crystal & space group & system & theory & remark & result \\
\hline
Zr6CuBi2 & P-62m & r2SCAN structure & r2SCAN with spin–orbit coupling + Boltzmann transport with a constant mean free path & the same calculation in r2SCAN missed its lab check; so anisotropic that a polycrystal's value can lie far from the mean & ordinary Hall coefficient for B ∥ a and ω$_{cτ}$ ≪ 1 at 295 K (R$_H$ < 0 for electrons) 0.716 ×10⁻¹⁰ m³/C; 295 K low-field ordinary Hall coefficient (B along c, electrons negative, holes positive) 31.1 ×10⁻¹⁰ m³/C; directionally averaged low-field Hall coefficient R$_0$ at T = 295 K 10.8 ×10⁻¹⁰ m³/C \\
cleavage of the SnCl$_3$–OH bond in gas-phase SnCl$_3$(OH) & - & - & PBE0-D3(BJ)//ωB97X-D3(BJ) & not checked against measurements & bond cleavage energy at 0 K 3.44 eV \\
isolated P⁰–In⁰ atom pair & - & lowest state found, referenced to the free atoms & scalar-relativistic CCSD(T) & not checked against measurements & interaction energy ΔE$_{int}$ at 0.25 Å 7883.1 eV; interaction energy ΔE$_{int}$ at 0.3 Å 5253.7 eV; interaction energy ΔE$_{int}$ at 0.35 Å 3645.9 eV; interaction energy ΔE$_{int}$ at 0.4 Å 2559.6 eV; interaction energy ΔE$_{int}$ at 0.45 Å 1842.3 eV; interaction energy ΔE$_{int}$ at 0.5 Å 1361.5 eV \\
gaseous EtCpH & - & name: 1-ethylcyclopentadiene & ωB97M-V without VV10//ωB97X-D3(BJ) & - & μ$_{tot}$ 0.77 D; orientationally averaged static electronic polarizability 12.4 Å^3 \\